rhombohedral NaIF6 (R-3, no. 148) | RPA@r2SCAN (remark: doubtful: it includes the strain energy of another functional's geometry) | energy of formation: -1.8 eV/atom
trigonal Al3ScN4 (P3m1, no. 156) | WC | calculated band gap: 2.9 eV
orthorhombic PdNb5 (Cmmm, no. 65), (010)-plane biaxial strain: -2% | hybrid DFT (HSE06) | volume: 17 Å³/atom
rhombohedral AlB4N5 (R3m, no. 160), (0001)-plane biaxial strain: -0.5% | DFT (r2SCAN) | strain normal to the (0001) plane: 0.103 %